DFT results

[HSE06+BSE] β-cristobalite SiO2 in I-42d, No. 122, +1% uniaxial strain along [100]: lowest direct exciton binding energy = 1.325 eV, refractive index n at 589 nm with electron-hole interaction = 1.516; vs observed: unstrained SiO2 (amorphous): refractive index 1.458 (visible); unstrained SiO2 (α-quartz, P3121): exciton binding energy 0.6 eV (single crystal, approximate, absorption edge minus first exciton peak)